Formula	Functional	Remark	Result
Cu self-diffusion along the Σ13 (320)[001] symmetric tilt grain boundary in fcc Cu	RPBE	the same calculation in r2SCAN missed its lab check	Ea along [001], with any defect formation energy included 0.58 eV
volume diffusion of hydrogen in ruthenium	PBEsol	the same calculation in r2SCAN missed its lab check	Q = E_f + Em (E_f = 0 if no defect must form) 0.58 eV
Rh self-diffusion along the Σ5 (310)[001] symmetric tilt grain boundary in fcc Rh	PBEsol	the same calculation in r2SCAN missed its lab check	Ea along [001], with any defect formation energy included 1.44 eV; Ea along [1-30], with any defect formation energy included 1.43 eV; change in diffusion activation energy from bulk to boundary (direction of lowest activation energy) -2.64 eV
Mo self-diffusion along the Σ19 (116)[1-10] symmetric tilt grain boundary in bcc Mo	PBEsol	the same calculation in r2SCAN missed its lab check	Ea along [1-10], with any defect formation energy included 1.08 eV